Calculations on a (100)-oriented surface of Ti2CoGe2 (space group P4/mbm) (9.1-Å-thick slab) with r2SCAN+rVV10 yield a γ_surf of 2.11 J m⁻².
Calculations on the (110) surface of ScHfCu (space group I4mm) (6.7 Å film) with r2SCAN+SOC (remark: doubtful: it includes the strain energy of another functional's geometry) yield a γ_surf of 1.48 J m⁻².
Calculations on the (001) surface of TiV3 (space group Cmcm) (4.2 Å film) with HSEsol (remark: doubtful: it includes the strain energy of another functional's geometry) yield a γ_surf of 2.26 J m⁻².
Calculations on a (101)-oriented surface of GaPtSi (space group P4/nmm) (10.1-Å-thick slab) with HSE06 (remark: doubtful: it includes the strain energy of another functional's geometry) yield a γ_surf of 1.03 J m⁻².
Calculations on the (110) surface of NbVMn2 (space group P4/mmm) (8.3 Å film) with SevenNet-0 (machine-learned potential) yield a γ_surf of 2.43 J m⁻².
Calculations on a (110)-oriented surface of Ni4Ti (space group I4/m) (4.0-Å-thick slab) with r2SCAN+rVV10 yield a γ_surf of 3.07 J m⁻².
Calculations on a (11-20)-oriented surface of PdRh2Ru (space group R-3m) (5.4-Å-thick slab) with PET-OMat-S (machine-learned potential) yield a γ_surf of 2.29 J m⁻².
With HSE06, we obtain for a (010)-oriented surface of Ni2Pd4Ge2Si (space group Amm2) (10.9-Å-thick slab) (remark: doubtful: it includes the strain energy of another functional's geometry) a γ_surf of 1.68 J m⁻².